* α-quartz silica in P3₂21, #154, Sn–vacancy defect pair (Sn_Si–V_O), charge +1, spin 1/2, about C1 symmetry, nucleus: O with 1 Si at 1.60 Å and 1 Sn at 1.94 Å, 1.94 Å from the atom with the most spin: r2SCAN on HSE06 geometries (remark: this charge is never the stable one) quadrupole coupling eQVzz/h of ¹⁷O -5.71 MHz, net spin on the atom (in its Voronoi cell) 0.079 electrons
* monoclinic hafnium oxide, Ti–vacancy defect pair (Ti_Hf–V_O), charge -1, spin 1/2, on the O site with 3 Hf at a mean 2.08 Å, about C1 symmetry, nucleus: O with 2 Hf at 2.02 to 2.03 Å and 1 Ti at 2.06 Å, 2.06 Å from the atom with the most spin: r2SCAN on HSE06 geometries quadrupole coupling eQVzz/h of ¹⁷O 0.63 MHz, net spin on the atom (in its Voronoi cell) 0.006 electrons
* α-alumina, As dopant on an O site (As_O), charge 0, spin 1/2, about C2 symmetry, nucleus: O with 4 Al at 1.88 to 1.98 Å, 2.77 Å from the atom with the most spin, mean of 2 alike: r2SCAN on HSE06 geometries quadrupole coupling eQVzz/h of ¹⁷O 1.94 MHz, net spin on the atom (in its Voronoi cell) 0.071 electrons